Crystal & System & Functional & Remark & r(Si-H) at charge +1 [Å] & ω_e of the Si-H stretch, charge state +1 [cm⁻¹] & Anharmonic Si-H stretch vibration wavenumber, q = +1 [cm⁻¹] & Harmonic vibrational frequency of the Si-D stretch, charge +1 [cm⁻¹] & Anharmonic Si–D stretching-mode wavenumber (q = +1) [cm⁻¹] \\
\hline
Si vacancy–H complex near the Si3N4/Si(001) interface & d_int = 3.8 Å (in Si, from interface #1) & r2SCAN & one site in one model; the passivant doesn't stay bonded at the defect; this method missed its lab check & 1.486 & 2122 & 2021 & 1527 & 1474 \\